When gaseous Nb(NtBu)Cl3 (name: (tert-butylimido)trichloroniobium) is calculated with ωB97M-V//ωB97X-D3(BJ), the energy change on structural relaxation of the cation after vertical ionization is -0.51 eV and the negative-ion energy change on relaxing from the neutral's geometry is -0.57 eV.
We ran ωB97M-V//r²SCAN+rVV10 on the reaction O-H* + HfCpCl3 → O-HfCl3* + CpH (HfCpCl3 = trichloro(cyclopentadienyl)hafnium) at a full inhibitor layer of bis(dimethylamino)dimethylsilane (bound by SiMe2(NMe2)2 + H* → SiC4H12N* + C2H7N; 1.7 per nm²) on amorphous HfO2 with 6.7 OH per nm² (1.19 nm² cell) (remark: not checked against measurements; one patch of a glass that a learned potential made) and found that its transition-state energy relative to the separated reactants is 0.67 eV, its energy barrier with respect to the adsorbed state is 1.32 eV, its TS energy on the inhibited surface relative to that on the uninhibited surface, each at its best site is 1.80 eV, its energy of the adsorbed products relative to the separated reactants is -1.04 eV and its ΔE_rxn (separated reactants → separated products) is -0.24 eV.
When the second transition state in the aqueous cleavage of the Si-O bond of Si(CH=CH2)(OH)2-OSiH3 (a cluster model of a low-k film or a silane's monolayer) by OH⁻ (3 further explicit waters, etchant at 1 mol/L, associative path; at this point: Si-O breaks) is calculated with ωB97M-V/SMD//B3LYP-D4, the bond order (Wiberg) of the Si–O linkage to the departing fragment is 0.22, the intrinsic atomic orbital (IAO) charge on the Si center is 1.78 e and the IAO charge q(O) of the leaving atom is -1.06 e.
When the reaction O-AlMe2* + O3 → O-AlMe(CH2-OOOH)* (oxidant's insertion; following O-H* + AlMe3 → O-AlMe2* + CH4; the grafted Al is bonded to one O and one OH of the surface) on silanol-terminated SiO2(101) in the α-cristobalite structure, α_OH = 4.9 OH/nm² (single silanols only) (1.63 nm² supercell) is calculated with rev-vdW-DF2//r²SCAN+rVV10 (remark: not checked against measurements; a lower path may exist; one determinant describes ozone poorly), the activation energy with respect to the adsorbed reactant is 0.78 eV, the transition-state energy relative to the separated reactants is 0.35 eV and the reverse activation energy is 2.03 eV.
We ran ωB97X-D3(BJ) on gaseous CoCl(CO)2⁻ (doublet, anion of: dicarbonylchlorocobalt) and found that its Co–Cl interatomic distance is 2.212 angstrom, its r(Co-C) (center to ligand) is 1.764 angstrom, its C–Co–C valence angle is 96 deg and its C–Co–Cl angle is 132 deg.
When the dissociation of gaseous SnH2(SiH3) into SnH2 and SiH3 is calculated with CCSD(T)//ωB97X-D3(BJ) (remark: not checked against measurements), the BDE at 0 K is 1.70 eV.
When the vacancy-mediated Al self-diffusion jump in CuAl2 (copper dialuminide) in I4/mcm, No. 140 (d = 2.85 Å, Δ(x, y, z) = (0.18, 0.18, -0.5) in fractional coordinates) is calculated with DFT (PBEsol) (remark: not checked against measurements), the energy barrier E_b is 0.53 eV.
We ran RPBE//rev-vdW-DF2 on bond scission in CH3C(C)CH2* to give CH2CC* and CH3* on a β-Mo2N(001) slab terminated by Mo and N atoms (remark: not checked against measurements; the program warned about an electronic state) and found that its reaction energy relative to isolated adsorbed species, without coadsorbate interactions is 0.08 eV.